cubic NZr in Fm3̄m, No. 225 ((111)[112̄] shear loading, all other σ_ij = 0) was studied in r²SCAN, where its interatomic distance of the most elongated Zr-N neighbor pair at 17.5% applied shear strain equals 2.400 angstrom, its interatomic distance of the most elongated Zr-N neighbor pair at 21% applied shear strain equals 2.429 angstrom and its interatomic distance of the most elongated Zr-N neighbor pair at 24.5% applied shear strain equals 2.460 angstrom.